Calculated properties

Crystal; Space group; Case; Functional; Computed electronic band gap [eV]; measured
V5Mo4Rh; P4/mmm; (101) surface, 8.9 Å film; DFT-HSE06; 0.00; -
monoclinic Ge4SSe2Te; Pm; 2D slab, number of layers: 3; GW (G0W0 from r2SCAN); 1.53; -
tetragonal Pt2NiPdAu2Ga2; P4mm; -; DFT-HSE06; 0.00; -
Ti3MoCo2; -; (101) film, about 9 Å thick ({310} on the underlying cubic axes); DFT-HSE06; 0.00; -
Zr4IrPt; P4/mcc; (101) surface, 4.2 Å film; DFT-HSE06; 0.00; -
Co5NiGa6; Cmmm; (010) surface, 18.1 Å film; DFT-PBEsol; 0.00; -
monoclinic LaSeO3F; P2_1/m; -; r2SCAN+D3(BJ)-ATM; 4.51; -
(010) monoclinic Au3InAl surface; P2_1/m; 8.5 Å thick layer; DFT-HSE06; 0.00; -
VTlF2; -; (11-20) film, about 10 Å thick (on the ordered crystal's own axes), with Ga for the outermost Tl; DFT-HSE06; 0.00; -
(110) tetragonal Y3Ru2Zn surface; P4/mmm; 4.8 Å thick layer; DFT-HSE06; 0.00; -
(100) monoclinic Sr2Pt2Al3 surface; C2/m; 14.6 Å thick layer; DFT-HSE06; 0.00; -
Rh4Pt5; -; thin (110)-oriented layer, ≈12-Å-thick layer, film plane {100} in the underlying cubic frame, outermost Pt exchanged for Ni; DFT-HSE06; 0.00; -
(110) cubic Y2CuGa surface; Fm-3m; 4.9 Å thick layer; optB88-vdW; 0.00; -
rhombohedral CuGaSn2O6; R3; -; LAK; 0.00; -
(100) orthorhombic TaPd3 surface; Pmmn; 9.1 Å thick layer; rMS-RPBEl; 0.00; -
tetragonal PdTl2; I4/mcm; -; SG4; 0.00; band gap 0 eV (C16, a metal, no gap)